DFT results

Mg4PbSiO8 (No. 156) / DFT (PBEsol) / low-frequency dielectric constant 14
CaMg5N4 (No. 5) / DFT (PBEsol) (remark: doubtful) / low-frequency dielectric constant 15